HSE12s run on monoclinic Hf3S2Se2Te2 in C2, freestanding sheet, number of layers: 2 finished: IP = 5.85 eV
HSE12 run on monoclinic SbSe2 in C2/m, freestanding sheet, number of layers: 1 finished: IP = 5.61 eV
HISS run on tetragonal Cd3Zn2Te5(100) surface in I-4m2, 8.9-Å-thick slab finished: IP = 5.99 eV
rev-vdW-DF2 run on NaAlSe2 in I-42d, (110) surface, 11.7 Å film finished: IP = 5.70 eV
HSE06+D3 run on trigonal GaTeSiAs in P3m1, freestanding sheet, number of layers: 1 (remark: doubtful) finished: IP = 5.85 eV
DFT-HSE06 run on rhombohedral CsLi2BiBr6(11-20) surface in R-3, 6.9-Å-thick slab finished: IP = 7.34 eV
HISS run on cubic AgAt(110) surface in F-43m, 11.7-Å-thick slab (remark: doubtful: the cells may differ in a second way, such as a distortion that only some of them made, so their differences needn't come from the stated change) finished: IP = 6.52 eV
DFT-r2SCAN run on monoclinic RbZnI3(001) surface in C2/m, 5.8-Å-thick slab finished: IP = 6.24 eV
DFT-PBEsol run on tetragonal GaMoO4F(100) surface in P4/nmm, 13.6-Å-thick slab finished: IP = 8.06 eV
DFT-PBEsol run on YO2 in C2/m, (010) surface, 9.3 Å film finished: IP = 3.99 eV
DFT-PBEsol run on orthorhombic KCNS(010) surface, 16.4-Å-thick slab finished: IP = 5.94 eV
N12-SX run on KZnP, (11-20) slab, ca. 8 Å thick finished: IP = 4.12 eV